Simulation summary

Q: What does r²SCAN give for $\mathrm{Si_{Al}}$ in Al$_2$Y$_3$Zn in P4/mmm (1 in 8)?
A: The a is 3.559 Å, the length of lattice vector c is 10.87 Å, the mean dopant–neighbour distance over the 8 closest atoms is 3.084 Å and the relative change in volume per atom is -0.733 %.

Q: What does MS-PBEl give for a neutral Pt-on-Bi antisite in Sc6PtBi2 in P31m (27-atom cell)?
A: The mean density of states in a window of roughly ±0.4 eV centred on E$_F$ is 1.073 states/eV per atom.

Task: estimate the GGA-PBEsol result for the (010) facet of In$_6$Mg$_5$Sr in Cmmm (7.1 Å film).
Answer: mean density of states in a window of roughly ±0.2 eV centred on E$_F$ 0.552 states/eV per atom

Task: estimate the HSE result for the (010) facet of Ag$_5$AuZn$_6$ in Cmmm (6.6 Å film) (remark: doubtful: it includes the strain energy of another functional's geometry).
Answer: surface energy 0.90 J/m^2

Q: What does GGA-PBEsol give for Bi$_3$In$_3$Ni$_4$ in Pm?
A: The mean density of states in a window of roughly ±0.4 eV centred on E$_F$ is 0.594 states/eV per atom, the VRH shear modulus G is 21.42 GPa, the VRH-averaged elastic modulus E is 59.12 GPa and the Hill-averaged Poisson ratio is 0.380.

Q: What does r²SCAN give for $\mathrm{Pb_{Mg}}$ in α-Mg (1 in 36) (remark: doubtful)?
A: The energy of substitution is -0.30 eV.

Task: estimate the GGA-PBEsol result for AgCaS$_3$Y in P2$_1$/m.
Answer: formation energy per atom -1.62 eV atom⁻¹

Q: What does HSE give for the (100) surface of RuRhNi2 in I-4m2 (3.6 Å film)?
A: The workfunction is 4.98 eV.